Calculated properties

| Crystal | Symmetry | Functional | Lowest q = 0 optical phonon frequency ν<sub>opt</sub> (minus sign if imaginary) [1/cm] |
|---|---|---|---|
| NbTi<sub>3</sub>Si<sub>2</sub>Ge<sub>2</sub> | Pmmm | PET-OMAD-S (machine-learned potential) | -41.67 |